First-principles data

We ran DFT-r2SCAN on tetragonal Ge4Ni4Sr in I4/m, no. 87 and found that its density of electronic states at εF is 0.16 per eV per atom.

When orthorhombic MgOZr3 in Cmcm, no. 63 is calculated with DFT-r2SCAN, the shear modulus μ is 67.7 GPa, the elastic modulus is 168 GPa, the Poisson's ratio σ is 0.24, the crystallographic density Dx is 5.63 g/cm3, the incompressibility K is 107 GPa and the elastic anisotropy index Aᵁ is 0.12.

We ran r2SCAN+rVV10 on C2H5KN3O3PS2 in P-1 and found that its theoretical direct gap Eg^dir is 3.94 eV.

When orthorhombic C2H2BrN3 in Pbca, no. 61 is calculated with r2SCAN+rVV10, the theoretical direct gap Eg^dir is 4.92 eV.

We ran DFT-r2SCAN on TaV5C6 in C2/m and found that its minimum vanadium–carbon bond distance d_min is 2.05 Å and its minimum tantalum–carbon bond distance d_min is 2.15 Å.

When rhombohedral InNaSe2 in R-3m, no. 166 is calculated with DFT-r2SCAN, the elastic tensor component C11 is 92.6 GPa, the elastic tensor component C12 is 31.9 GPa, the elastic tensor component C13 is 21.6 GPa, the elastic tensor component C33 is 64.9 GPa, the elastic tensor component C44 is 24.1 GPa and the elastic tensor component C14 is 3.1 GPa.

When PdAgAuBi in F-43m is calculated with DFT-r2SCAN, the E_form is -0.07 eV/atom.

We ran DFT-r2SCAN on YNi2P2 in I4/mmm and found that its average Y Bader charge is 1.73 e, its average Ni Bader charge is -0.06 e and its average P Bader charge is -0.81 e.

We ran DFT-r2SCAN on triclinic As6Ba2Cu7O24 in P-1, no. 2 and found that its elastic tensor component C45 is 4.7 GPa, its elastic tensor component C46 is -4.3 GPa and its elastic tensor component C56 is -0.5 GPa.

When cubic Co2TaZn in Fm-3m, no. 225 is calculated with DFT-r2SCAN, the elastic tensor component C11 is 289 GPa, the elastic tensor component C12 is 146 GPa and the elastic tensor component C44 is 141 GPa.

We ran r2SCAN+U on monoclinic Br8In2NpSr in P2/m, no. 10 and found that its net spin moment is 0.00 μB/atom.

When C14H22Cl4N2NiO10 in P-1 is calculated with r2SCAN+rVV10, the net spin moment is 0.04 μB/atom.

We ran r2SCAN shifted to the HSE06 gap on monoclinic Cu3F8 in P21/c, no. 14 and found that its theoretical absorption threshold measured from the band-gap energy is 0.04 eV, its photon energy at which the direct absorption coefficient reaches 10 μm⁻¹ is 2.53 eV, its 589 nm absorption coefficient due to k-conserving transitions is 0.00 per μm and its η_max of an ideal 0.5 μm thick solar cell (direct transitions only) is 12.2 %.

We ran DFT-r2SCAN on trigonal Hf3Mn8V in P3m1, no. 156 and found that its largest spin magnetic moment in an atom-centered sphere is 3.18 Bohr magnetons.

We ran r2SCAN+U on monoclinic CaLaMo2O6 in Pm, no. 6 and found that its net spin moment is 0.00 μB/atom.

When monoclinic I2O2Pb2Zn in C2/m, no. 12 is calculated with r2SCAN+rVV10, the E_form is -1.13 eV/atom.